DFT results

A-type lanthanum oxide, substitutional Y impurity at the La site complexed with interstitial H (Y_La–H_i), charge state +1, C1 symmetry / RPBE at r2SCAN's lattice / H–O bond length at the defect: 0.987 angstrom / d(H···O) from the defect H to the closest acceptor it faces: 1.907 angstrom